First-principles data

Ba2GeO4 [P2_1/c] (in the Sr2GeO4 lattice) was studied in PBEsol, where its direction-averaged hole mass mh (harmonic mean) equals 1.845 m_0.
LaGaN2 [P3_121] (-3.6% strain applied along the [0001] axis) was studied in mBJ (remark: doubtful), where its direction-averaged hole mass mh (harmonic mean) equals 1.652 m_0.
CaCu2GeS4 [I-42m] was studied in rSCAN, where its direction-averaged hole mass mh (harmonic mean) equals 0.898 m_0.
Mg2CdZnO4 [P3m1] was studied in vdW-DF-cx, where its direction-averaged hole mass mh (harmonic mean) equals 0.943 m_0.
Within r2SCAN, AgLi2AsTe4 [I-42m] is found to have a direction-averaged hole mass mh (harmonic mean) of 0.391 m_0.
Within WC, CsCu2P [I4_1/amd] (remark: doubtful) is found to have a direction-averaged hole mass mh (harmonic mean) of 0.769 m_0.
Tl2Al3P3S3 [Pmm2] was studied in PBEsol, where its direction-averaged hole mass mh (harmonic mean) equals 0.721 m_0.
Within rev-vdW-DF2, C4Br2F6Te [C2/c] (1.5 GPa) is found to have a direction-averaged hole mass mh (harmonic mean) of 1.731 m_0.
Li2CdSnS4 [I-42m] was studied in LDA, where its direction-averaged hole mass mh (harmonic mean) equals 0.529 m_0.
Ba2GeSe4 [P2_1/m] was studied in PBEsol, where its direction-averaged hole mass mh (harmonic mean) equals 0.362 m_0.
RbF [Fm-3m] (in the CsF lattice) was studied in LDA (remark: doubtful), where its direction-averaged hole mass mh (harmonic mean) equals 3.207 m_0.
Within MS2, Rb6OSe2 [P-3m1] (remark: doubtful) is found to have a direction-averaged hole mass mh (harmonic mean) of 2.500 m_0.
Within r2SCAN, LaSn2BiO6 [R-3] is found to have a direction-averaged hole mass mh (harmonic mean) of 1.700 m_0.
BeCdHgS3 [P3m1] was studied in LDA, where its direction-averaged hole mass mh (harmonic mean) equals 0.316 m_0.
C14H4Se12 [P-1] was studied in r2SCAN+D3(BJ), where its direction-averaged hole mass mh (harmonic mean) equals 1.340 m_0.
CuS2O7 [P-1] was studied in GAM (remark: doubtful: the gap is so narrow that the bands may be inverted), where its direction-averaged hole mass mh (harmonic mean) equals 5.378 m_0.
Within r2SCAN, tetragonal GdNbO4 is found to have a direction-averaged hole mass mh (harmonic mean) of 1.974 m_0 and a max. atomic spin moment ms of 6.750 Bohr magnetons.
Ba2HfZrF12 [C222] was studied in PBEsol (remark: doubtful), where its direction-averaged hole mass mh (harmonic mean) equals 1.784 m_0.
Within HSE06+D3(BJ), C20H19NO4 [P-1] (remark: doubtful) is found to have a direction-averaged hole mass mh (harmonic mean) of 4.344 m_0.
post-perovskite MgGeO3 [Cmcm] (-0.5% biaxial strain in the (001) plane) was studied in LDA, where its direction-averaged hole mass mh (harmonic mean) equals 1.683 m_0.
Cs2CuAuCl6 [I4/mmm] was studied in PBEsol, where its direction-averaged hole mass mh (harmonic mean) equals 0.270 m_0, its VRH shear modulus G equals 9.72 GPa, its Hill-averaged Young's modulus equals 24.84 GPa, its c11 equals 37.83 GPa, its c12 equals 14.91 GPa and its c13 equals 7.63 GPa.
Within r2SCAN, YLu2TaO7 [Cmcm] (under biaxial strain of +2.25% in the (001) plane, other dimensions fixed) is found to have a direction-averaged hole mass mh (harmonic mean) of 1.564 m_0, an energy relative to the unstrained structure of 14.25 meV atom⁻¹ and an average in-plane stress (tensile positive) of 8.127 GPa.
Cu4CdHgBr8 [Amm2] was studied in LDA, where its direction-averaged hole mass mh (harmonic mean) equals 0.526 m_0.
Cd2Mg3S3Se2 [Imm2] (+1.6% isotropic strain within the (010) plane) was studied in PBEsol, where its direction-averaged hole mass mh (harmonic mean) equals 0.474 m_0, its energy relative to the unstrained structure equals 3.098 meV atom⁻¹ and its average in-plane stress (tensile positive) equals 1.341 GPa.